DFT results

Calculations on NiCrAs (space group P-62m, no. 189) with r2SCAN yield an As 4p PDOS per atom integrated over occupied states of 3.9 and an EF-referenced center of mass of the occupied As 4p partial DOS of -4.87 eV.